DFT results

r²SCAN+rVV10 predicts that the reaction Se-Se + H2S → Se-SH + H-Se of one molecule with one Se-Se bond in GeSe2 (amorphous) (at one 2.34 Å bond picked for a low transition state and for a low product, with the attacked Se bonded to 1 Se and 1 Ge, and the leaving Se to 1 Se and 1 Ge at an angle of 101° to the bond) (remark: this method missed its lab check on reaction energies; a learned potential made the glass; counted from a lower form of the glass) has a reaction free energy ΔG (T = 25 °C, p = 1 bar for each gas) of 0.38 eV, a reaction free energy ΔG (T = 400 °C, p = 1 bar for each gas) of 0.90 eV and a reaction free energy ΔG (T = 900 °C, p = 1 bar for each gas) of 1.54 eV.
r²SCAN+rVV10 gives the reaction Si-C + H2S → Si-SH + H-C of one molecule with one Si-C bond in organosilicate glass (SiCOH) with 25% of the bridging O atoms replaced by CH2 (Si32C16O48H32 supercell) (at one 1.87 Å bond picked for a low transition state, with the attacked Si bonded to 2 O and 2 C, and the leaving C to 2 H and 2 Si at angles of 109°, 110° and 111° to the bond) (remark: this method missed its lab check on reaction energies; the glass is a bond-switching model) a reaction free energy ΔG (T = 25 °C, p = 1 bar for each gas) of 1.00 eV, a reaction free energy ΔG (T = 400 °C, p = 1 bar for each gas) of 1.61 eV and a reaction free energy ΔG (T = 900 °C, p = 1 bar for each gas) of 2.38 eV.
r²SCAN+rVV10 gives the reaction Si-CH3 + CH3OH → Si-OCH3 + CH4 of one molecule with one Si-CH3 bond in p-OSG (SiCOH) with 2 CH3 per 3 Si (cell composition Si27C18O45H54) (at one 1.84 Å bond picked as typical, with the attacked Si bonded to 3 O and 1 C, and the leaving C to 3 H and 1 Si at angles of 109°, 111° and 112° to the bond) (remark: this method missed its lab check on reaction energies; the glass is a bond-switching model) a reaction free energy (25 °C, 1 bar of each gas, by-product in the gas phase) of -1.19 eV, a reaction free energy (400 °C, 1 bar of each gas, by-product in the gas phase) of -1.10 eV and a reaction free energy (900 °C, 1 bar of each gas, by-product in the gas phase) of -0.98 eV.
r²SCAN+rVV10 predicts that the reaction Si-C + H2S → Si-SH + H-C of one molecule with one Si-C bond in a-SiC:H (42 at.% H, Si40C44H60) (at one 1.9 Å bond picked as typical, with the attacked Si bonded to 4 C, and the leaving C to 2 H and 2 Si at angles of 106°, 108° and 109° to the bond) (remark: this method missed its lab check on reaction energies; the glass is a bond-switching model) has a reaction free energy ΔG (T = 25 °C, p = 1 bar for each gas) of 2.99 eV, a reaction free energy ΔG (T = 400 °C, p = 1 bar for each gas) of 3.66 eV and a reaction free energy ΔG (T = 900 °C, p = 1 bar for each gas) of 4.52 eV.
r²SCAN+rVV10 predicts that the reaction Si-O + HCl → Si-Cl + H-O of one molecule with one Si-O bond in amorphous MgSiO3 (at one 1.6 Å bond picked as typical, with the attacked Si bonded to 4 O, and the leaving O to 1 Si and 2 Mg at angles of 103° and 137° to the bond) (remark: this method missed its lab check on reaction energies; a learned potential made the glass; other bonds change too; the search is unsure in glasses with a metal; the molecule splits at another bond first; counted from a lower form of the glass) has a reaction free energy ΔG (T = 25 °C, p = 1 bar for each gas) of 0.93 eV, a reaction free energy ΔG (T = 400 °C, p = 1 bar for each gas) of 1.52 eV and a reaction free energy ΔG (T = 900 °C, p = 1 bar for each gas) of 2.27 eV.
r²SCAN+rVV10 predicts that the reaction Ge-Ge + H2 → Ge-H + H-Ge of one molecule with one Ge-Ge bond in GeSe (amorphous) (at one 2.5 Å bond picked for a low product, with the attacked Ge bonded to 3 Se and 1 Ge, and the leaving Ge to 4 Ge at angles of 82°, 107° and 112° to the bond) (remark: this method missed its lab check on reaction energies; a learned potential made the glass) has a reaction free energy ΔG (T = 25 °C, p = 1 bar for each gas) of 0.65 eV, a reaction free energy ΔG (T = 400 °C, p = 1 bar for each gas) of 1.13 eV and a reaction free energy ΔG (T = 900 °C, p = 1 bar for each gas) of 1.75 eV.
r²SCAN+rVV10 gives the reaction Si-O + H2S → Si-SH + H-O of one molecule with one Si-O bond in organosilicate glass (SiCOH) with one methyl group to each Si (modelled as Si22C22O33H66) (at one 1.63 Å bond picked as typical, with the attacked Si bonded to 3 O and 1 C, and the leaving O to 2 Si at an angle of 133° to the bond) (remark: this method missed its lab check on reaction energies; the glass is a bond-switching model) a reaction free energy ΔG (T = 25 °C, p = 1 bar for each gas) of 1.40 eV, a reaction free energy ΔG (T = 400 °C, p = 1 bar for each gas) of 1.99 eV and a reaction free energy ΔG (T = 900 °C, p = 1 bar for each gas) of 2.72 eV.
r²SCAN+rVV10 predicts that the reaction Zr-O + NH3 → Zr-NH2 + H-O of one molecule with one Zr-O bond in ZrSiO4 (amorphous) (at one 1.99 Å bond picked as typical, with the attacked Zr bonded to 6 O, and the leaving O to 3 Zr at angles of 107° and 119° to the bond) (remark: this method missed its lab check on reaction energies; a learned potential made the glass; other bonds change too; the search is unsure in glasses with a metal; the attacked bond doesn't fully break) has a reaction free energy ΔG (T = 25 °C, p = 1 bar for each gas) of 1.63 eV, a reaction free energy ΔG (T = 400 °C, p = 1 bar for each gas) of 2.32 eV and a reaction free energy ΔG (T = 900 °C, p = 1 bar for each gas) of 3.19 eV.